Simulation summary

Crystal	System	Theory	Remark	XPS chemical shift of Al 2p3/2 from the substrate component [eV]
(0001)-oriented AlN with three-quarters of a monolayer of fluorine atoms, referenced to the topmost aluminum layer	surface Al atom (bonded to F and 3 N; 1.7 Å below the adsorbate-free surface's top heavy atom; one of 2 alike) beside intact adsorbed WF6, adsorption density 1.00 nm⁻²	PBEsol ΔSCF on r2SCAN+rVV10 geometries	its lab check passed, but had no case like this; the slab has an unscreened polarization field; the slab's own field lowers the top's lines by roughly 0.55 eV against the substrate's; a bond of the surface opens	-0.35
clean α-Al2O3(0001) surface	surface Al atom (bonded to 3 O, and to Si of the adsorbate; 0.5 Å above the adsorbate-free surface's top heavy atom) beside intact adsorbed SiH2, adsorption density 0.73 nm⁻²	HSE06 ΔSCF on r2SCAN+rVV10 geometries	its lab check passed, but had no case like this; at best metastable, as a reacted form is lower	-0.34